crystal; symmetry; method; remark; bulk modulus [GPa]
Hg3Na; Pm-3m, cubic; AM05; doubtful: the pseudopotential, basis or grid may have caused an error; 73